Computed values

| Compound | Symmetry | Method | Calculated band gap [eV] |
|---|---|---|---|
| rhombohedral Cu$_{4}$HfSe$_{4}$ | R3m, #160 | r2SCANh | 0.65 |